Simulation summary

Within r2SCAN+U, CaLaCuFeO6 (space group Pc) is found to have a modulus of rigidity of 72.5 GPa, a Young's modulus of 190 GPa, a Poisson ratio of 0.31, a ρ of 5.86 g/cm^3, an inverse volume compressibility of 164 GPa and an AU of 0.21.
the radium cobalt osmium oxide RaCoOsO6 (space group P312) was studied in r2SCAN+U, where its absolute local spin moment on Os including SOC equals 0.40 Bohr magnetons.
Within r²SCAN, Au3InAl intermetallic (space group P21/m) is found to have a maximum ρλ over the transport axes of 14.3 ×10⁻¹⁶ Ω m².
Within HSE06, the lithium iron vanadium selenide LiFeVSe3 (space group P21/m) is found to have a theoretical E_gap of 0.00 eV.
TlGeIrO6 (space group P-31c) was studied in r²SCAN, where its electron effective mass m* equals 1.10 m₀.
the yttrium nickel selenide Y7NiSe5 (space group Cmcm) was studied in r²SCAN, where its volume equals 24.6 Å³ per atom.
C2H10Li2N2O8S2 (space group C2/c) was studied in r2SCAN+rVV10, where its NN N–H separation equals 1.03 Å, its NN C–H separation equals 1.09 Å, its NN O–S separation equals 1.46 Å and its NN Li–O separation equals 1.90 Å.
Within r2SCAN + spin-orbit coupling, Ag3TiF7 (space group R3m) is found to have a valence-band spin splitting of 4 meV and a CB spin splitting of 0.00 meV.
Within r²SCAN, tetragonal SrHfO3 (space group I4/mcm) is found to have an average net Bader charge per Sr atom of 1.62 e, an average net Bader charge per Hf atom of 2.68 e and an average net Bader charge per O atom of -1.44 e.
the lanthanum rhodium gold antimonide La2Rh4AuSb3 (space group P-4m2) was studied in r²SCAN, where its imaginary part of the interband dielectric function at 3 eV equals 11 and its imaginary part of the interband dielectric function at 5 eV equals 8.0.
Within r²SCAN, CaCrCoP2 (space group I-4m2) (remark: metallic, and in good metals electrons carry most of the heat) is found to have a bulk modulus divided by modulus of rigidity of 1.39, a longitudinal wave speed cL of 5.37 km/s, a shear-wave speed cs of 3.26 km/s, an average sound speed v_avg of 3.60 km/s, a Debye temperature θD of 426 K and a minimum phonon thermal conductivity of 1.0 W/mK.
Mn4FeNi15 (space group P4/mmm) was studied in r²SCAN, where its Mn 3d orbital occupancy per atom equals 5.7, its band center ε_3d − EF of occupied Mn states equals -2.53 eV, its Fe 3d orbital occupancy per atom equals 6.6, its band center ε_3d − EF of occupied Fe states equals -3.63 eV, its Ni 3d orbital occupancy per atom equals 8.8 and its band center ε_3d − EF of occupied Ni states equals -2.18 eV.